{"compound": "Ag at the symmetric Σ9 (221)[11̄0] tilt GB in Mo (bcc)", "system": "dopant on Mo site, 3.36 dopant atoms/nm²", "method": "PBEsol + Landauer transport", "remark": "the same calculation in r2SCAN missed its lab check on pure metals' clean boundaries; may not be converged", "increase in resistance-area product over the clean boundary [fΩ m²]": 0.031, "resistance-area product [fΩ m²]": 0.877, "mean electron reflectivity [%]": 52.1, "ballistic Landauer conductance per unit area [×10¹⁵ S/m²]": 0.5935}
{"compound": "Cl at the Σ5 (310)[001] symmetric tilt grain boundary in fcc Rh", "system": "dopant on Rh site, 4.38 dopant atoms/nm²", "method": "LAK + Landauer transport", "remark": "the same calculation in r2SCAN missed its lab check on pure metals' clean boundaries; the solute changed the boundary's structure; the functionals differ widely on the added resistance; may not be converged", "increase in resistance-area product over the clean boundary [fΩ m²]": 0.117, "resistance-area product [fΩ m²]": 0.620, "mean electron reflectivity [%]": 59.6, "ballistic Landauer conductance per unit area [×10¹⁵ S/m²]": 0.9623}